a-Si–B–N–H (41 at.% Si, 7 at.% B, 9 at.% N and 43 at.% H, density 1.956 g/cm³) was studied in r2SCAN (remark: a learned potential made the glass), where its static dielectric constant equals 9.29. Within r2SCAN, amorphous H28Si27N25C20 at 2.561 g/cm³ (remark: a learned potential made the glass) is found to have a static dielectric constant of 7.02. Within r2SCAN with HSE06's shift, a-Si0.65Na0.3Zn0.05O1.5 (remark: a learned potential made the glass) is found to have a calculated Tauc gap of 5.47 eV and a refractive index at 633 nm of 1.496. a-Ge17Sb35Se48 was studied in r2SCAN with HSE06's shift (remark: a learned potential made the glass), where its refractive index at 1550 nm equals 3.705. amorphous B58Na30Ba12 oxide was studied in r2SCAN+rVV10 (remark: a learned potential made the glass), where its mean bond length equals 2.073 Å and its formation energy equals -2.56 eV/atom. Within r2SCAN, Ni29W7Zr64 metallic glass (remark: a learned potential made the glass) is found to have a density of 7.774 g/cm³, a mean coordination of 12.4, a mean bond length of 3.001 Å and a formation energy of -0.113 eV/atom. Within r2SCAN+rVV10, a-Si–B–H (30 at.% Si, 43 at.% B and 27 at.% H, density 2.060 g/cm³) (remark: a learned potential made the glass) is found to have a Young's modulus of 107 GPa, a mean coordination of 5.20, a mean bond length of 1.960 Å, a formation energy of 0.124 eV/atom and a pressure of 3.0 GPa. a-As36Ge26Te38 was studied in r2SCAN (remark: a learned potential made the glass), where its static dielectric constant equals 17.9. a-Ge16Sb10Si23Te51 was studied in r2SCAN (remark: a learned potential made the glass), where its static dielectric constant equals 17.5. amorphous Y31Si24Zr24Hf21 oxide was studied in r2SCAN (remark: a learned potential made the glass), where its static dielectric constant equals 15.6. a-Hf0.57Al0.27Ti0.16O1.865 was studied in r2SCAN+rVV10 (remark: a learned potential made the glass), where its density equals 7.295 g/cm³, its Young's modulus equals 149 GPa, its mean coordination of the cations equals 5.82, its mean bond length equals 2.021 Å and its formation energy equals -3.53 eV/atom. Within r2SCAN+rVV10, a-Zr0.52Hf0.39Si0.09O2 (remark: a learned potential made the glass) is found to have a density of 6.825 g/cm³, a Young's modulus of 135 GPa, a mean coordination of the cations of 6.23, a mean bond length of 2.092 Å and a formation energy of -3.62 eV/atom. Within r2SCAN+rVV10, amorphous Zr60Lu20Y11La9 oxide (remark: a learned potential made the glass) is found to have a density of 6.258 g/cm³, a Young's modulus of 123 GPa, a mean coordination of the cations of 6.40, a mean bond length of 2.204 Å and a formation energy of -3.72 eV/atom. Within r2SCAN, amorphous Si84B16 oxide (remark: a learned potential made the glass) is found to have a static dielectric constant of 3.64. a-Al0.89Zr0.11OxNy (N/(N+O) = 0.2) was studied in r2SCAN with HSE06's shift (remark: a learned potential made the glass), where its calculated Tauc gap equals 4.60 eV and its refractive index at 633 nm equals 1.840. Within r2SCAN with HSE06's shift, a-C35H28O10Si27 (density 2.338 g/cm³) (remark: a learned potential made the glass; this method failed a lab check: refractive index) is found to have a refractive index at 633 nm of 2.165. Within r2SCAN with HSE06's shift, a-Zn0.74Sn0.26O1.26 (remark: a learned potential made the glass) is found to have a refractive index at 633 nm of 2.091. a-Ta0.82Zn0.18O2.23 was studied in r2SCAN+rVV10 (remark: a learned potential made the glass), where its density equals 7.401 g/cm³, its Young's modulus equals 90.7 GPa, its mean coordination of the cations equals 5.43, its mean bond length equals 1.964 Å and its formation energy equals -2.87 eV/atom. Within r2SCAN, a-Hf0.36Al0.34Ta0.3O1.98 (remark: a learned potential made the glass) is found to have a static dielectric constant of 16.8. a-Ti0.5La0.26Si0.24O1.87 was studied in r2SCAN with HSE06's shift (remark: a learned potential made the glass), where its calculated Tauc gap equals 4.31 eV and its refractive index at 633 nm equals 2.057. Within r2SCAN, a-Hf0.79Sr0.12Al0.09O1.835 (remark: a learned potential made the glass) is found to have a static dielectric constant of 17.5. Within r2SCAN, amorphous Hf47Al43Si10 oxynitride with 50% N (remark: a learned potential made the glass) is found to have a static dielectric constant of 16.1. a-As25Ge38Se37 was studied in r2SCAN+rVV10 (remark: a learned potential made the glass), where its density equals 4.740 g/cm³, its Young's modulus equals 29.8 GPa, its mean coordination equals 3.00, its mean bond length equals 2.455 Å and its formation energy equals -0.0606 eV/atom. Within r2SCAN, B10Co72Zr18 metallic glass (remark: a learned potential made the glass) is found to have a density of 8.098 g/cm³, a mean coordination of 12.2, a mean bond length of 2.586 Å and a formation energy of -0.0662 eV/atom.